Computed values

HSE06 predicts that O₆SbTiTl [#149] has a calculated E_g^dir of 3.21 eV.